formula & theory & cohesive energy by diffusion Monte Carlo [eV per atom] & measured \\
\hline
AlSb (aluminum antimonide) & diffusion Monte Carlo on cohesion (with LDA's fixed nodes) & 3.34 & cohesive energy 3.6 eV per atom (enthalpy of atomisation) \\